Computed values

crystal; space group; system; theory; remark; result
C4H8N10O8; P-1; at 4.5 GPa; r²SCAN+D3(BJ); -; hole eff. mass (directional harmonic avg.) 3.292 m₀
SnMg₇S₆Se₂; P3m1; -; r²SCAN+rVV10; -; hole eff. mass (directional harmonic avg.) 3.618 m₀
Cd₃MgS₂Se₂; R3̄m; -; r2SCAN meta-GGA; -; hole eff. mass (directional harmonic avg.) 0.556 m₀
Cs₂CdAsH; P2₁/m; -; mBJ; doubtful; hole eff. mass (directional harmonic avg.) 0.543 m₀
Cs4Rb4ZnHgBi4; C2/m; at 0.5 GPa; r²SCAN+D3(BJ); doubtful; hole eff. mass (directional harmonic avg.) 1.147 m₀
Sc2In2Al3N7; Cm; -; r2SCAN meta-GGA; doubtful; hole eff. mass (directional harmonic avg.) 1.102 m₀
chloranil (C₆Cl₄O₂); -; at a pressure of 3 GPa; DFT-LDA; -; hole eff. mass (directional harmonic avg.) 1.607 m₀
Mg₃Cd₃S₄Se₂; P3m1; biaxially strained by -1.5% in the (0001) plane; DFT (PBEsol); -; "hole eff. mass (directional harmonic avg.) 0.444 m₀; elastic strain energy 3.320 meV per atom; mean biaxial stress (tension positive) -1.346 GPa"